Computed values

Q: What does DFT-LDA give for YScAgZn in F-43m, no. 216?
A: The DOS near EF (about ±0.2 eV) is 1.026 states/eV per atom and the average electron speed at the Fermi level is 3.006 10⁵ m/s.

Task: estimate the r2SCAN meta-GGA result for the neutral tantalum vacancy (site 1 of 2) in ZrTa3C4 in Pmmm, no. 47 (32 atoms per supercell).
Answer: average outward relaxation of the first-neighbor shell around the defect 0.080 Å and maximum host-atom displacement 0.108 Å